DFT results

[HSEsol+SOC] HfZrSnS6 (Cm) (remark: doubtful: it includes the strain energy of another functional's geometry): energy of mixing ΔE_mix (reference states: Hf2SnS6 and Zr2SnS6, both in space group C2/m) = 0.198 meV/atom